{"formula": "Sn2Mg2P3As", "sg": "C2", "case": "+1.5% (001) biaxial strain", "xc": "SOGGA", "ΔE vs. the undeformed cell [meV atom⁻¹]": 3.028, "direction-averaged in-plane stress σip (positive for tension) [GPa]": 1.286}
{"formula": "LaLu3O6", "sg": "Pmn21", "case": "+2% biaxial strain in the (100) plane, other dimensions held", "xc": "DFT (r2SCAN)", "remark": "doubtful: two programs disagree under PBEsol", "ΔE vs. the undeformed cell [meV atom⁻¹]": 10.79}
{"formula": "PdLaSi", "sg": "P-6m2", "case": "under uniaxial strain of +2.4% in the [1-100] direction", "xc": "PET-MAD-S 1.6 (machine-learned potential)", "ΔE vs. the undeformed cell [meV atom⁻¹]": 2.858, "uniaxial stress σ (positive in tension) [GPa]": 1.752}
{"formula": "Be2SSe", "sg": "P-4m2", "case": "biaxially strained by +2% in the (100) plane, cell otherwise fixed", "xc": "PET-OMAD-S+D3(BJ) (machine-learned potential)", "ΔE vs. the undeformed cell [meV atom⁻¹]": 7.933, "direction-averaged in-plane stress σip (positive for tension) [GPa]": 4.066}
{"formula": "Li2Rb2TeSe", "sg": "Imma", "case": "uniaxially strained by +2% along [001], zero transverse strain", "xc": "DFT (r2SCAN)", "ΔE vs. the undeformed cell [meV atom⁻¹]": 1.055, "uniaxial stress σ (positive in tension) [GPa]": 0.546}
{"formula": "InGa2BSb4", "sg": "Pm", "case": "+1% biaxial strain in the (001) plane", "xc": "MACE-MPA-0 (machine-learned potential)", "ΔE vs. the undeformed cell [meV atom⁻¹]": 1.539, "direction-averaged in-plane stress σip (positive for tension) [GPa]": 0.869}
{"formula": "AlGaSb2", "sg": "P3m1", "case": "under uniaxial strain of +1% in the [0001] direction", "xc": "PET-OMAD-S+D3(BJ) (machine-learned potential)", "ΔE vs. the undeformed cell [meV atom⁻¹]": 0.775, "uniaxial stress σ (positive in tension) [GPa]": 0.907}
{"formula": "AcAg2BS4", "sg": "I222", "case": "-2.4% uniaxial strain along [100]", "xc": "DFT (PBEsol)", "ΔE vs. the undeformed cell [meV atom⁻¹]": 2.427, "uniaxial stress σ (positive in tension) [GPa]": -1.685}
{"formula": "AlGa5N2P4", "sg": "P3m1", "case": "-1.6% (11-20) biaxial strain", "xc": "DFT (PBEsol)", "ΔE vs. the undeformed cell [meV atom⁻¹]": 5.585, "direction-averaged in-plane stress σip (positive for tension) [GPa]": -3.401}
{"formula": "Sn2CdBeSbAs3", "sg": "Cm", "case": "biaxially strained by -3.6% in the (001) plane, cell otherwise fixed", "xc": "DFT (r2SCAN)", "ΔE vs. the undeformed cell [meV atom⁻¹]": 30.82, "direction-averaged in-plane stress σip (positive for tension) [GPa]": -5.610}
{"formula": "W3Se2Te4", "sg": "P-6m2", "case": "under uniaxial strain of -2.4% in the [0001] direction", "xc": "r²SCAN+rVV10", "ΔE vs. the undeformed cell [meV atom⁻¹]": 2.107, "uniaxial stress σ (positive in tension) [GPa]": -1.228}
{"formula": "HT-LCO", "case": "uniaxially strained by +3.6% along [1-100], zero transverse strain", "xc": "DFT (r2SCAN)", "ΔE vs. the undeformed cell [meV atom⁻¹]": 12.27, "uniaxial stress σ (positive in tension) [GPa]": 13.44}
{"formula": "B20 RuGe", "sg": "P213", "case": "under uniaxial strain of -3% in the [001] direction", "xc": "WC", "ΔE vs. the undeformed cell [meV atom⁻¹]": 7.177, "uniaxial stress σ (positive in tension) [GPa]": -5.441}
{"formula": "SrLiNaSiO4", "sg": "I-4", "case": "-1% (001) biaxial strain", "xc": "AM05", "ΔE vs. the undeformed cell [meV atom⁻¹]": 1.077, "direction-averaged in-plane stress σip (positive for tension) [GPa]": -1.453}
{"formula": "indium antimonide-I", "case": "under uniaxial strain of -1.2% in the [001] direction", "xc": "PET-OMat-S (machine-learned potential)", "ΔE vs. the undeformed cell [meV atom⁻¹]": 0.384, "uniaxial stress σ (positive in tension) [GPa]": -0.300}
{"formula": "BiIn4Sb3", "sg": "P-43m", "case": "under uniaxial strain of +0.8% in the [001] direction", "xc": "DFT (r2SCAN)", "ΔE vs. the undeformed cell [meV atom⁻¹]": 0.215, "uniaxial stress σ (positive in tension) [GPa]": 0.272}